We ran SevenNet-0 (machine-learned potential) on HfZr₂WN₄ (Pmm2) and found that its lowest optical-branch frequency at the BZ center (negative for an imaginary mode) is 78.34 cm⁻¹.
When ScGe (Cmcm) is calculated with PET-OMat-S (machine-learned potential), the lowest optical-branch frequency at the BZ center (negative for an imaginary mode) is 107.2 cm⁻¹.
When LaAg₂InO₄ (P3̄m1) is calculated with HSE06, the lowest optical-branch frequency at the BZ center (negative for an imaginary mode) is 26.85 cm⁻¹.
We ran r²SCAN+rVV10 on Hf2ZrS3Te3 (P3m1) and found that its lowest optical-branch frequency at the BZ center (negative for an imaginary mode) is 18.21 cm⁻¹.